[PBE] cubic NiPdSi (F-43m): N(E) within ~0.2 eV of EF = 0.656 states/eV per atom, mean magnitude of the group velocity on the Fermi surface = 4.733 10⁵ m/s